Simulation summary

We ran DFT-HSE06 on Hf on Ga's site next to a vacancy of Ga in β-Ga2O3 (C2/m) (on the Ga site with 4 O neighbours at a mean 1.84 Å and the Ga site with 4 O neighbours at a mean 1.84 Å, net spin 1 μB at charge -1 and 0 μB at charge -2, in a metastable form at charge -2) (remark: it has rearranged away from the named sites; one charge is never the lowest (negative U); such energies were too low in their lab check) and found that its photon energy of vertical emission on electron capture at charge -1, if radiative is 0.68 eV and its vertical optical transition energy for electron ionization at q = -2 is 3.16 eV.
When a Pt-on-Zr substitution in monoclinic ZrO2 (spin magnetic moments of 1 and 0 μB in charge states -3 and -4, respectively, metastable in charge state -3) is calculated with DFT-r2SCAN (remark: it has rearranged away from the named sites; one charge is never the lowest (negative U); the host also self-traps holes; such energies were too low in their lab check), the classical (Franck-Condon) emission energy for radiative hole capture at charge -4 is 1.67 eV and the vertical photoionization energy for hole emission from charge state -3 is 4.14 eV.
When a pair made of a Si-on-N antisite and a Mg-on-Si substitution in β-Si3N4 (P63/m, No. 176) (3-fold Si-coordinated N site, mean distance 1.73 Å, total magnetic moment 1 μB for q = +2 and 0 μB for q = +1, metastable configuration for q = +2) is calculated with HISS (remark: such values missed their lab check), the photon energy of vertical emission on electron capture at charge +2, if radiative is 3.25 eV, the vertical optical transition energy for electron ionization at q = +1 is 5.79 eV, the classical (Franck-Condon) emission energy for radiative hole capture at charge +1 is 0.84 eV and the vertical photoionization energy for hole emission from charge state +2 is 3.37 eV.
We ran DFT-r2SCAN on a pair made of a H interstitial defect and a Ge-on-Si substitution in α-quartz SiO2 (μ_tot(q = 0) = 1 μB, μ_tot(q = -1) = 0 μB) (remark: it has rearranged away from the named sites; one charge is never the lowest (negative U); such energies were too low in their lab check) and found that its photon energy of vertical emission on electron capture at charge 0, if radiative is 1.18 eV, its vertical optical transition energy for electron ionization at q = -1 is 4.45 eV, its classical (Franck-Condon) emission energy for radiative hole capture at charge -1 is 2.15 eV and its vertical photoionization energy for hole emission from charge state 0 is 5.43 eV.
When a pair made of a H interstitial defect and a Nb-on-Hf substitution in baddeleyite-type HfO2 (μ_tot(q = 0) = 0 μB, μ_tot(q = -1) = 1 μB) is calculated with HISS (remark: the host also self-traps holes; such values missed their lab check), the classical (Franck-Condon) emission energy for radiative hole capture at charge -1 is 3.75 eV and the vertical photoionization energy for hole emission from charge state 0 is 5.72 eV.
When As on N's site next to As on N's site in wurtzite GaN (P63mc) (net spin 0 μB at charge +2 and 1 μB at charge +1) is calculated with DFT-r2SCAN (remark: such energies were too low in their lab check), the photon energy of vertical emission on electron capture at charge +2, if radiative is 0.94 eV and the vertical photoionization energy for hole emission from charge state +2 is 1.43 eV.
We ran DD-r2SCAN on Ge on Si's site next to interstitial Si in diamond cubic Si (Fd-3m) (net spin 0 μB at charge +2 and 1 μB at charge +1) (remark: one charge is never the lowest (negative U); such values missed their lab check) and found that its photon energy of vertical emission on electron capture at charge +2, if radiative is 0.30 eV, its vertical optical transition energy for electron ionization at q = +1 is 0.91 eV, its classical (Franck-Condon) emission energy for radiative hole capture at charge +1 is 0.23 eV and its vertical photoionization energy for hole emission from charge state +2 is 0.84 eV.